Simulation summary

crystal & method & remark & result \\
\hline
single Mo adatom on Cu(100) with Zr in a quarter of its top layer & r²SCAN+rVV10 & not checked against measurements; the adatom is metastable, as it's lower once it enters or rearranges the surface; functionals disagree on its spin; the added element's arrangement is assumed & E_a for hopping along the fast-diffusion direction 0.333 eV; surface exchange barrier 0.000 eV \\
a single Ru adatom on two layers of pseudomorphic Cu on Ru(0001) & RPBE & not checked against measurements; the adatom is metastable, as it's lower once it enters or rearranges the surface; the added element's arrangement is assumed & E_a for hopping along the fast-diffusion direction 0.085 eV; surface exchange barrier 0.353 eV \\
Cu adatom on W(110) & RPBE & the same calculation in r2SCAN+rVV10 missed its lab check on barriers & E_a for hopping along the fast-diffusion direction 0.258 eV \\
isolated Ir adatom on Mo(110) under 1.5% biaxial compressive strain & RPBE & not checked against measurements & E_a for hopping along the fast-diffusion direction 0.745 eV \\
single Co adatom on one pseudomorphic layer of Ti grown on Ta(110) & RPBE & not checked against measurements; functionals disagree on its spin; the added element's arrangement is assumed & E_a for hopping along the fast-diffusion direction 0.331 eV; surface exchange barrier 1.086 eV \\